Relaxed structures from a DFT study of these cases:
- an O vacancy with 2 N in place of 2 O beside it near the interface of SiO2 on the polar faces of GaN
- an O vacancy near the interface of SiO2 on the polar faces of GaN

They can include metastable forms and reference structures, such as a clean host or a free molecule. Learned potentials proposed many of the starting structures, and made any amorphous part.

A periodic cell (Ga79H6N77O70Si33, charge +4), relaxed in r2SCAN:
265
Lattice="11.4786 0 0 -0.4415 11.4701 0 0.483 -0.349 25.1699" pbc="T T T"
N 2.303 8.873 0.427
N 8.463 7.229 0.516
N 4.6 11.144 0.591
N 9.389 4.21 0.703
N 6.257 4.912 0.741
N 3.227 5.761 0.709
N 0.122 6.507 0.719
N 5.416 8.044 0.674
N 1.896 0.492 0.838
N 1.015 3.498 0.848
N 10.716 9.597 0.822
N 7.73 10.381 0.838
N 10.321 1.214 0.909
N 7.206 1.954 0.891
N 4.118 2.755 0.961
Ga 1.887 7.089 1.247
Ga 10.261 7.768 1.236
Ga 4.077 9.378 1.192
Ga 3.727 0.915 1.327
Ga 8.021 5.457 1.257
Ga 5.003 6.233 1.349
Ga 7.2 8.578 1.312
Ga 1.036 10.122 1.305
Ga 6.765 0.144 1.365
Ga 8.984 2.46 1.425
Ga 2.769 4.027 1.423
Ga 11.127 4.767 1.355
Ga 0.571 1.734 1.488
Ga 5.889 3.216 1.509
Ga 9.46 10.918 1.488
N 1.904 7.084 3.239
N 10.259 7.817 3.24
N 4.095 9.354 3.205
N 6.76 0.159 3.343
N 3.685 0.927 3.322
N 11.153 4.759 3.329
N 8.069 5.529 3.259
N 4.992 6.292 3.3
N 7.195 8.573 3.277
N 1.026 10.109 3.284
N 0.589 1.714 3.423
N 8.961 2.472 3.394
N 5.88 3.225 3.433
N 2.774 4.013 3.369
N 9.424 10.883 3.426
Ga 1.923 0.418 3.939
Ga 9.382 4.274 3.948
Ga 6.319 5.035 3.948
Ga 3.221 5.812 3.918
Ga 0.129 6.565 3.871
Ga 8.516 7.297 3.906
Ga 5.413 8.085 3.888
Ga 2.357 8.849 3.902
Ga 10.748 9.577 3.928
Ga 7.639 10.352 3.945
Ga 4.548 11.114 3.924
Ga 10.296 1.21 4.005
Ga 7.201 1.939 3.991
Ga 4.095 2.715 3.971
Ga 1.01 3.511 3.98
N 1.91 0.43 5.923
N 4.099 2.731 5.941
N 1.011 3.501 5.938
N 9.382 4.278 5.93
N 6.309 5.044 5.913
N 3.232 5.812 5.88
N 0.137 6.574 5.866
N 8.519 7.316 5.893
N 5.424 8.089 5.881
N 2.361 8.862 5.887
N 10.75 9.603 5.919
N 7.642 10.366 5.933
N 4.551 11.127 5.91
N 10.298 1.207 5.991
N 7.195 1.962 5.957
Ga 6.75 0.174 6.52
Ga 3.675 0.938 6.521
Ga 0.608 1.713 6.533
Ga 8.955 2.49 6.529
Ga 5.871 3.265 6.522
Ga 2.782 4.041 6.504
Ga 11.164 4.792 6.483
Ga 8.053 5.55 6.543
Ga 4.987 6.309 6.532
Ga 1.911 7.076 6.487
Ga 10.281 7.824 6.504
Ga 7.186 8.576 6.508
Ga 4.119 9.353 6.539
Ga 1.039 10.121 6.518
Ga 9.415 10.869 6.508
N 11.166 4.793 8.446
N 1.924 7.083 8.447
N 6.754 0.194 8.505
N 3.678 0.95 8.505
N 8.955 2.488 8.538
N 5.871 3.278 8.501
N 2.769 4.062 8.456
N 8.037 5.552 8.534
N 4.996 6.302 8.517
N 10.271 7.846 8.513
N 7.186 8.582 8.493
N 1.045 10.139 8.524
N 9.422 10.881 8.542
N 0.618 1.709 8.57
N 4.131 9.364 8.551
Ga 10.302 1.217 9.001
Ga 4.077 2.78 9.038
Ga 0.173 6.569 9.027
Ga 7.153 1.985 9.084
Ga 1.029 3.557 9.068
Ga 9.408 4.313 9.052
Ga 8.493 7.322 9.126
Ga 2.345 8.83 9.116
Ga 10.779 9.614 9.077
Ga 7.613 10.362 9.062
Ga 4.559 11.17 9.118
Ga 1.96 0.425 9.156
Ga 6.275 5.036 9.219
Ga 3.23 5.819 9.157
Ga 5.448 8.052 9.151
N 4.034 2.813 10.935
N 9.411 4.293 11.009
N 0.171 6.597 10.958
N 7.643 10.374 11.022
N 7.163 1.999 11.108
N 0.988 3.55 11.052
N 3.22 5.834 11.096
N 2.36 8.851 11.086
N 10.301 1.22 11.187
N 8.504 7.324 11.162
N 5.459 8.067 11.175
N 10.8 9.635 11.207
N 4.575 11.187 11.171
N 1.982 0.457 11.287
N 6.248 5.021 11.279
Ga 0.632 1.763 11.428
Ga 8.935 2.536 11.373
Ga 10.31 7.801 11.413
Ga 4.127 9.366 11.43
Ga 9.398 10.871 11.386
Ga 11.171 4.85 11.625
Ga 6.81 0.204 11.736
Ga 3.796 1.111 11.746
Ga 5.743 3.193 11.719
Ga 2.766 4.069 11.761
Ga 8.058 5.501 11.767
Ga 1.894 7.054 11.826
Ga 7.205 8.625 11.799
Ga 1.131 10.097 11.886
Ga 4.901 6.322 11.96
O 4.913 2.018 13.191
H 2.705 3.932 13.279
H 1.708 7.031 13.334
O 11.092 5.295 13.373
O 7.23 0.16 13.491
O 8.4 5.183 13.507
O 7.239 8.959 13.591
O 1.337 9.796 13.673
O 4.725 6.517 13.782
Si 9.794 5.21 14.291
Si 7.091 10.338 14.389
Si 4.932 2.41 14.794
N 11.546 0.728 14.876
O 6.083 3.569 14.888
Si 2.307 9.522 14.927
O 3.497 10.636 14.908
O 8.659 10.666 14.952
O 9.896 3.781 15.116
O 3.02 8.09 15.077
Si 3.892 6.709 15.154
O 3.465 2.906 15.268
O 2.81 5.486 15.329
O 9.822 6.457 15.361
O 6.041 10.263 15.614
O 5.37 1.18 15.732
Si 9.956 11.126 15.664
N 10.862 1.331 15.78
O 0.942 3.541 15.791
Si 2.514 4.031 15.945
O 7.445 5.676 16.013
Si 4.666 11.073 15.964
Si 10.923 3.181 16.175
Si 6.767 4.199 16.221
O 1.362 9.775 16.243
Si 8.66 6.659 16.464
O 4.803 6.78 16.534
O 8.341 8.277 16.649
O 7.829 3.146 16.846
O 10.364 10.057 16.849
O 5.581 4.411 17.296
O 2.7 4.055 17.518
O 4.166 10.776 17.464
Si 8.842 9.441 17.621
Si 0.567 9.647 17.599
O 10.308 3.192 17.658
O 7.938 10.762 17.719
Si 5.261 5.911 17.856
O 9.164 6.236 17.934
Si 8.731 3.071 18.196
O 0.482 8.197 18.246
O 0.799 10.889 18.566
O 6.628 6.37 18.658
O 8.575 1.624 18.874
Si 2.745 4.853 18.913
O 4.058 5.812 18.92
Si 4.76 -0.181 19.013
O 9.491 9.144 19.032
Si 7.892 0.179 19.067
O 1.432 5.799 19.056
Si 8.114 5.852 19.133
O 6.316 0.239 19.155
O 3.883 1.162 19.229
O 8.272 4.229 19.227
Si 0.961 7.258 19.555
O 2.823 3.664 19.976
O 3.903 10.05 19.975
Si 1.12 -0.105 20.164
O 2.227 8.02 20.172
Si 3.1 2.114 20.316
O 1.619 1.402 20.387
Si 9.425 10.057 20.433
O 8.037 10.868 20.35
O 8.579 6.587 20.476
O 10.592 11.161 20.497
O 11.2 7.065 20.579
Si 2.8 9.334 20.94
O 1.553 10.368 21.051
Si 9.778 7.29 21.322
O 9.538 8.888 21.495
O 4.014 2.208 21.625
O 5.345 0.046 22.316
O 3.219 8.887 22.43
Si 4.857 1.494 22.798
O 9.676 6.718 22.839
O 5.729 8.972 23.377
O 4.928 4.473 23.501
O 11.084 4.585 23.537
O 2.336 5.058 23.544
O 1.105 7.663 23.505
O 6.079 2.248 23.554
O 9.773 2.237 23.621
O 8.38 4.441 23.635
O 6.98 6.574 23.644
O 1.123 1.192 23.708
O 7.801 -0.245 23.782
O 4.282 6.923 23.791
O 8.345 8.639 23.816
Si 2.288 8.702 23.778
Ga 5.613 10.711 23.761
O 9.922 10.665 23.8
O 3.702 1.081 23.928
Ga 0.772 5.903 23.928
Si 8.533 7.049 23.949
O 1.691 10.222 23.85
Si 9.804 3.779 24.043
Ga 6.618 4.021 23.954
Ga 10.86 0.908 24.102
Si 3.786 5.393 24.077
Si 5.741 7.575 24.069
Si 2.326 0.304 24.245
Si 8.459 10.177 24.233
H 7.664 1.579 25.033
H 1.505 3.101 24.993
H 11.14 9.372 24.975
H 4.675 2.436 25.114

A periodic cell (Ga79H6N77O70Si33, charge +2, net moment 2 μB), relaxed in r2SCAN:
265
Lattice="11.4786 0 0 -0.4415 11.4701 0 0.483 -0.349 25.1699" pbc="T T T"
N 2.307 8.853 0.418
N 8.476 7.231 0.534
N 4.59 11.132 0.598
N 9.394 4.206 0.713
N 3.247 5.737 0.729
N 0.136 6.482 0.713
N 5.409 8.036 0.685
N 1.876 0.459 0.843
N 6.287 4.964 0.793
N 10.706 9.574 0.837
N 7.714 10.375 0.848
N 10.305 1.196 0.909
N 7.198 1.958 0.88
N 4.116 2.734 0.916
N 1.017 3.47 0.857
Ga 4.064 9.371 1.23
Ga 3.707 0.899 1.344
Ga 8.066 5.469 1.337
Ga 1.889 7.071 1.273
Ga 10.279 7.747 1.271
Ga 7.201 8.576 1.348
Ga 1.026 10.09 1.334
Ga 6.756 0.145 1.39
Ga 2.768 3.995 1.449
Ga 11.142 4.748 1.385
Ga 4.993 6.252 1.427
Ga 0.556 1.708 1.509
Ga 8.981 2.45 1.451
Ga 5.881 3.222 1.489
Ga 9.451 10.9 1.509
N 4.091 9.334 3.22
N 6.749 0.143 3.344
N 3.677 0.909 3.318
N 11.154 4.735 3.334
N 8.072 5.514 3.293
N 4.986 6.279 3.343
N 1.905 7.058 3.25
N 10.259 7.786 3.251
N 7.188 8.553 3.29
N 1.026 10.08 3.288
N 0.582 1.686 3.426
N 8.953 2.455 3.398
N 5.867 3.214 3.409
N 2.773 3.987 3.371
N 9.417 10.858 3.428
Ga 0.127 6.536 3.918
Ga 5.412 8.075 3.948
Ga 2.351 8.827 3.944
Ga 1.915 0.388 3.974
Ga 10.288 1.183 4.038
Ga 7.186 1.924 4.011
Ga 4.09 2.691 4.006
Ga 1.006 3.481 4.007
Ga 9.387 4.25 3.989
Ga 6.316 5.01 3.991
Ga 3.212 5.78 3.966
Ga 8.515 7.286 3.956
Ga 10.745 9.553 3.958
Ga 7.632 10.337 3.98
Ga 4.54 11.099 3.962
N 1.901 0.39 5.926
N 1.002 3.469 5.934
N 9.376 4.255 5.937
N 6.301 5.012 5.933
N 3.225 5.768 5.906
N 0.131 6.533 5.886
N 8.507 7.294 5.91
N 5.421 8.064 5.912
N 2.352 8.837 5.904
N 10.75 9.566 5.907
N 7.63 10.337 5.933
N 4.542 11.101 5.926
N 10.286 1.175 5.984
N 7.172 1.93 5.952
N 4.078 2.699 5.957
Ga 8.938 2.461 6.549
Ga 11.162 4.743 6.538
Ga 1.908 7.048 6.519
Ga 10.275 7.8 6.548
Ga 9.414 10.825 6.545
Ga 6.748 0.138 6.57
Ga 3.654 0.899 6.576
Ga 0.602 1.68 6.572
Ga 5.852 3.229 6.561
Ga 2.751 3.999 6.572
Ga 8.049 5.526 6.589
Ga 4.979 6.282 6.579
Ga 7.186 8.56 6.578
Ga 4.109 9.327 6.589
Ga 1.017 10.091 6.587
N 1.931 7.052 8.447
N 6.757 0.143 8.535
N 3.651 0.898 8.536
N 0.613 1.669 8.528
N 8.92 2.464 8.496
N 5.835 3.237 8.511
N 2.714 4.01 8.514
N 11.159 4.723 8.483
N 4.983 6.275 8.54
N 10.264 7.8 8.501
N 7.193 8.564 8.541
N 9.432 10.813 8.494
N 8.022 5.525 8.554
N 4.125 9.328 8.569
N 1.014 10.099 8.563
Ga 10.288 1.161 8.995
Ga 0.166 6.53 9.018
Ga 7.135 1.949 9.102
Ga 4.042 2.73 9.082
Ga 9.385 4.268 9.083
Ga 0.976 3.45 9.216
Ga 6.257 4.993 9.244
Ga 3.21 5.774 9.191
Ga 8.51 7.296 9.197
Ga 5.454 8.028 9.205
Ga 2.329 8.802 9.156
Ga 10.744 9.55 9.214
Ga 7.674 10.346 9.165
Ga 4.552 11.132 9.167
Ga 1.907 0.4 9.254
N 10.229 1.192 10.891
N 0.222 6.526 10.889
N 3.989 2.756 10.967
N 9.363 4.255 11.049
N 7.125 1.968 11.103
N 3.219 5.766 11.115
N 2.364 8.805 11.107
N 7.733 10.369 11.102
N 0.892 3.409 11.238
N 8.507 7.274 11.186
N 5.478 8.044 11.22
N 10.774 9.496 11.24
N 4.571 11.147 11.201
N 1.928 0.41 11.294
Ga 8.927 2.46 11.319
N 6.212 4.958 11.257
Ga 4.119 9.324 11.492
Ga 11.133 4.841 11.628
Ga 6.835 0.159 11.746
Ga 5.703 3.136 11.746
Ga 10.347 7.612 11.653
Ga 9.512 10.918 11.735
Ga 3.736 1.046 11.764
Ga 0.416 1.55 11.834
Ga 2.709 3.998 11.806
Ga 8.001 5.47 11.777
Ga 1.893 7.005 11.81
Ga 7.256 8.624 11.847
Ga 1.075 10.044 11.92
Ga 4.907 6.27 11.965
O 10.635 5.96 13.09
N 10.951 0.365 13.198
O 4.881 2.019 13.224
H 2.743 3.949 13.33
H 1.678 6.933 13.318
O 7.226 0.195 13.505
O 8.157 5.273 13.562
O 7.319 9.008 13.634
O 1.409 9.754 13.674
O 4.835 6.402 13.79
Si 9.592 5.474 14.247
Si 7.15 10.396 14.432
Si 10.277 0.35 14.682
Si 4.911 2.441 14.82
O 6.023 3.64 14.88
O 10.025 4.036 14.87
O 3.203 8.125 14.889
Si 2.364 9.505 14.93
O 3.497 10.691 14.928
O 8.649 10.83 15.05
Si 3.966 6.715 15.116
O 3.455 2.937 15.323
O 2.845 5.538 15.317
O 9.669 6.661 15.349
O 0.931 3.656 15.647
O 6.048 10.295 15.61
N 10.79 1.523 15.732
O 5.374 1.223 15.767
Si 2.476 4.088 15.915
Si 10.894 3.226 15.978
Si 4.684 11.103 15.961
O 7.364 5.8 16.059
Si 6.729 4.295 16.189
O 1.514 9.562 16.293
O 4.809 6.828 16.538
Si 8.538 6.864 16.477
O 8.206 8.451 16.639
O 7.828 3.247 16.735
O 10.473 9.887 16.841
O 5.564 4.455 17.308
O 10.281 3.41 17.479
O 2.574 4.149 17.503
Si 0.47 9.561 17.496
Si 8.986 9.612 17.478
O 4.219 10.764 17.468
O 8.034 10.911 17.685
Si 5.248 5.96 17.859
O 9.1 6.424 17.928
Si 8.755 3.187 18.071
O 0.477 8.125 18.259
O 0.883 10.737 18.538
O 6.577 6.425 18.713
O 8.585 1.772 18.811
Si 2.719 4.897 18.909
O 4.024 5.862 18.905
Si 4.831 -0.168 18.988
Si 7.96 0.291 18.986
O 9.358 9.168 18.998
O 6.366 0.315 19.127
O 8.277 4.324 19.128
Si 8.095 5.94 19.108
O 3.913 1.16 19.194
O 1.433 5.817 19.237
Si 0.947 7.315 19.587
O 2.89 3.669 19.929
Si 1.127 -0.139 20.036
O 3.992 10.092 20.018
O 1.51 1.432 20.127
Si 3 2.088 20.168
O 2.19 8.12 20.24
O 8.084 11.041 20.329
Si 9.375 10.077 20.351
O 8.563 6.571 20.515
O 10.643 11.067 20.482
O 11.189 7.159 20.638
Si 2.82 9.431 20.942
O 1.671 10.57 21.073
Si 9.74 7.359 21.306
O 9.398 8.935 21.479
O 3.723 2.057 21.614
O 5.463 0.071 22.299
O 3.216 8.993 22.474
Si 4.653 1.386 22.692
O 9.701 6.785 22.853
O 5.868 2.286 23.359
O 5.688 8.947 23.383
O 11.128 4.539 23.535
O 1.172 7.575 23.467
O 9.745 2.226 23.649
O 4.988 4.338 23.589
O 8.465 4.484 23.594
O 2.38 4.949 23.575
O 1.093 1.181 23.727
O 6.994 6.522 23.689
O 4.357 6.799 23.741
O 7.766 -0.246 23.808
O 8.246 8.627 23.845
Si 2.257 8.697 23.773
O 9.89 10.638 23.816
Ga 5.586 10.685 23.806
O 3.669 0.877 23.898
Ga 0.817 5.846 23.93
O 1.515 10.149 23.888
Ga 6.733 4.491 24.03
Si 8.582 7.067 23.976
Ga 10.828 0.882 24.107
Si 9.842 3.765 24.064
Si 3.81 5.312 24.121
Si 5.735 7.567 24.099
Si 8.427 10.17 24.25
Si 2.239 0.223 24.26
H 7.705 1.575 25.025
H 1.502 3.071 25.003
H 11.138 9.351 24.991
H 4.661 2.422 25.071

A periodic cell (Ga79H6N77O70Si33, charge +2), relaxed in r2SCAN:
265
Lattice="11.4786 0 0 -0.4415 11.4701 0 0.483 -0.349 25.1699" pbc="T T T"
N 2.304 8.855 0.441
N 8.46 7.22 0.503
N 4.586 11.133 0.632
N 9.381 4.194 0.721
N 3.217 5.739 0.738
N 0.117 6.491 0.741
N 5.407 8.016 0.702
N 1.889 0.475 0.847
N 6.248 4.887 0.766
N 10.709 9.579 0.838
N 10.306 1.196 0.926
N 7.195 1.933 0.926
N 1.003 3.473 0.874
N 7.714 10.362 0.854
N 4.107 2.729 0.994
Ga 4.067 9.357 1.226
Ga 8.014 5.446 1.273
Ga 1.88 7.074 1.281
Ga 10.252 7.749 1.262
Ga 7.193 8.554 1.332
Ga 1.033 10.099 1.32
Ga 6.753 0.121 1.411
Ga 3.709 0.892 1.383
Ga 11.119 4.748 1.386
Ga 4.992 6.207 1.386
Ga 0.558 1.705 1.518
Ga 8.974 2.443 1.461
Ga 5.876 3.192 1.548
Ga 2.757 4.001 1.459
Ga 9.447 10.896 1.512
N 4.079 9.318 3.237
N 8.054 5.489 3.278
N 4.975 6.25 3.333
N 1.889 7.046 3.274
N 10.244 7.778 3.263
N 7.181 8.535 3.296
N 1.011 10.073 3.299
N 6.743 0.12 3.381
N 3.661 0.889 3.365
N 0.571 1.671 3.447
N 8.946 2.434 3.423
N 2.753 3.971 3.398
N 11.137 4.718 3.353
N 9.408 10.845 3.444
N 5.858 3.184 3.47
Ga 0.11 6.519 3.918
Ga 8.499 7.256 3.941
Ga 5.398 8.046 3.925
Ga 2.335 8.816 3.943
Ga 1.897 0.374 3.996
Ga 7.187 1.9 4.04
Ga 4.071 2.675 4.029
Ga 0.989 3.465 4.025
Ga 9.367 4.233 3.993
Ga 6.306 4.993 3.99
Ga 3.203 5.764 3.963
Ga 10.733 9.541 3.965
Ga 7.628 10.312 3.99
Ga 4.528 11.076 3.974
Ga 10.279 1.167 4.054
N 6.291 4.986 5.948
N 3.208 5.74 5.919
N 0.113 6.502 5.905
N 8.496 7.255 5.914
N 5.401 8.035 5.908
N 2.331 8.818 5.921
N 10.731 9.548 5.94
N 4.523 11.079 5.95
N 1.874 0.372 5.967
N 10.276 1.147 6.022
N 7.175 1.907 5.996
N 4.061 2.674 5.994
N 0.982 3.435 5.971
N 9.363 4.216 5.968
N 7.626 10.311 5.966
Ga 1.893 7.023 6.516
Ga 10.258 7.771 6.543
Ga 6.728 0.115 6.57
Ga 3.632 0.874 6.595
Ga 0.577 1.655 6.624
Ga 8.941 2.424 6.599
Ga 5.841 3.204 6.571
Ga 2.731 3.974 6.588
Ga 11.145 4.712 6.56
Ga 8.038 5.489 6.596
Ga 4.963 6.251 6.571
Ga 7.169 8.517 6.552
Ga 4.094 9.299 6.583
Ga 1.002 10.069 6.603
Ga 9.405 10.811 6.583
N 6.724 0.12 8.542
N 5.824 3.2 8.535
N 2.69 3.973 8.543
N 11.144 4.679 8.524
N 4.963 6.232 8.542
N 1.917 7.021 8.452
N 10.249 7.766 8.514
N 7.17 8.507 8.519
N 3.615 0.865 8.571
N 0.578 1.635 8.616
N 8.936 2.404 8.585
N 8.015 5.475 8.576
N 4.106 9.297 8.578
N 0.997 10.076 8.606
N 9.414 10.797 8.585
Ga 0.156 6.492 9.018
Ga 7.128 1.917 9.126
Ga 4.026 2.697 9.095
Ga 9.373 4.226 9.131
Ga 7.606 10.291 9.107
Ga 10.291 1.129 9.156
Ga 6.24 4.96 9.248
Ga 3.193 5.74 9.193
Ga 8.492 7.254 9.188
Ga 5.429 7.985 9.182
Ga 2.315 8.765 9.156
Ga 10.738 9.5 9.206
Ga 4.523 11.103 9.169
Ga 1.882 0.378 9.318
Ga 0.966 3.417 9.276
N 0.216 6.499 10.886
N 3.97 2.716 10.983
N 7.618 10.287 11.043
N 7.117 1.932 11.122
N 9.357 4.201 11.112
N 3.201 5.733 11.122
N 2.347 8.77 11.116
N 10.246 1.103 11.197
N 8.488 7.234 11.171
N 5.441 7.993 11.191
N 4.542 11.113 11.219
N 0.881 3.367 11.332
N 6.192 4.928 11.276
N 10.749 9.461 11.331
N 1.899 0.384 11.385
Ga 8.903 2.417 11.448
Ga 4.107 9.286 11.481
Ga 9.371 10.756 11.535
Ga 11.133 4.817 11.649
Ga 6.791 0.129 11.745
Ga 5.688 3.106 11.746
Ga 10.324 7.546 11.688
Ga 3.723 1.015 11.801
Ga 2.712 3.972 11.834
Ga 7.979 5.439 11.784
Ga 1.88 6.968 11.816
Ga 7.2 8.539 11.82
Ga 1.095 10.005 11.936
Ga 4.879 6.244 11.967
Ga 0.468 1.536 12.131
O 10.604 6.048 13.055
O 4.908 1.99 13.224
H 1.684 6.919 13.33
H 2.836 3.956 13.354
O 7.338 0.17 13.461
O 8.14 5.352 13.582
O 7.275 8.95 13.593
O 1.407 9.735 13.703
O 4.8 6.536 13.777
N 11.566 0.749 13.988
Si 9.601 5.503 14.219
Si 7.224 10.355 14.373
O 10.097 4.036 14.684
Si 4.956 2.457 14.804
O 6.029 3.699 14.808
Si 2.411 9.573 14.936
O 8.796 10.637 14.873
O 3.615 10.682 14.853
O 3.114 8.133 15.041
Si 3.97 6.757 15.144
Si 10.63 -0.099 15.155
N 10.848 1.519 15.332
O 3.508 2.918 15.34
O 2.92 5.528 15.341
O 9.744 6.638 15.367
O 0.991 3.681 15.508
O 6.144 10.317 15.584
O 5.476 1.246 15.729
Si 10.966 3.162 15.753
Si 2.512 4.073 15.898
Si 4.775 11.128 15.923
Si 6.751 4.356 16.114
O 7.397 5.872 16.051
O 1.565 9.872 16.287
O 4.863 6.876 16.53
Si 8.598 6.901 16.463
O 7.869 3.303 16.601
O 8.358 8.522 16.56
O 10.52 10.288 16.571
O 5.589 4.477 17.238
O 10.341 3.309 17.26
Si 9.001 9.768 17.347
O 4.256 10.832 17.423
O 2.539 4.101 17.491
Si 0.553 9.79 17.495
O 7.988 10.99 17.544
Si 5.265 5.965 17.834
Si 8.832 3.2 17.905
O 9.126 6.537 17.934
O 0.486 8.304 18.129
O 0.801 10.957 18.561
O 8.62 1.808 18.68
O 6.596 6.398 18.696
O 4.016 5.86 18.84
O 9.647 9.466 18.789
Si 7.957 0.36 18.893
Si 2.694 4.915 18.866
Si 4.836 -0.11 18.964
O 8.394 4.337 18.977
O 6.378 0.379 19.081
O 1.415 5.902 19.068
Si 8.125 5.935 19.066
O 3.918 1.21 19.203
Si 0.939 7.398 19.458
O 2.875 3.737 19.942
O 4.004 10.115 19.947
Si 1.17 -0.025 20.139
O 2.203 8.173 20.08
O 8.127 11.073 20.183
O 1.634 1.502 20.338
Si 3.128 2.177 20.271
Si 9.461 10.184 20.273
O 8.578 6.542 20.476
O 11.175 7.238 20.502
O 11.12 -0.28 20.584
Si 2.856 9.424 20.888
O 1.687 10.536 21.044
Si 9.738 7.375 21.245
O 9.363 8.954 21.286
O 4.029 2.231 21.603
O 5.309 0.042 22.358
O 3.222 8.878 22.373
Si 4.836 1.51 22.797
O 9.675 6.819 22.784
O 5.685 8.98 23.444
O 4.924 4.476 23.527
O 1.131 7.657 23.507
O 6.07 2.248 23.558
O 9.78 2.246 23.631
O 11.049 4.628 23.551
O 2.326 5.038 23.577
O 6.97 6.584 23.646
O 1.105 1.168 23.727
O 8.372 4.452 23.653
Si 2.324 8.693 23.748
O 7.78 -0.235 23.812
O 4.262 6.917 23.814
O 8.313 8.652 23.805
O 1.744 10.218 23.846
Ga 5.589 10.726 23.805
O 9.904 10.656 23.823
O 3.672 1.132 23.931
Ga 0.771 5.91 23.95
Si 8.531 7.064 23.922
Ga 6.612 4.011 23.979
Ga 10.844 0.898 24.119
Si 9.795 3.785 24.062
Si 3.774 5.382 24.108
Si 5.727 7.567 24.099
Si 8.437 10.178 24.249
Si 2.328 0.302 24.253
H 1.498 3.075 25.02
H 11.129 9.349 24.99
H 7.65 1.552 25.069
H 4.655 2.396 25.148
